Computed values

At the r²SCAN + T-matrix and Boltzmann transport level, In incorporated on the C sublattice (In_C) in 3C-SiC (space group F-43m) (q = +2, S = 3/2, without phonon–carrier scattering, n_def = 1×10²⁰ cm⁻³) (remark: this method missed its lab check on dopants that give free carriers; the defect's scattering is probably a little low; leaves out scattering by the defect's spin or reorientation) shows a mean phonon scattering rate at 2 THz due solely to defect-induced IFC changes of 0.24 ns⁻¹, a mean phonon scattering rate at 3 THz due solely to defect-induced IFC changes of 1.3 ns⁻¹, a mean phonon scattering rate at 4 THz due solely to defect-induced IFC changes of 5.9 ns⁻¹, a mean phonon scattering rate at 6 THz due solely to defect-induced IFC changes of 270 ns⁻¹, a mean phonon scattering rate at 8 THz due solely to defect-induced IFC changes of 160 ns⁻¹ and a mean phonon scattering rate at 12 THz due solely to defect-induced IFC changes of 120 ns⁻¹.